Simulation summary

crystal & case & functional & closest Ga-Ag separation at the solute atom [Å] & Bader charge on the Ga solute atom [e] & atomic volume of the Ga solute (Voronoi) [Å^3] \\
\hline
Ga at the Σ9 symmetric tilt grain boundary with [1-10] tilt axis and (221) habit plane in fcc Ag & most energetically favourable site, 1 impurity atom per 0.76 nm² & r2SCAN & 2.63 & 0.27 & 16.8 \\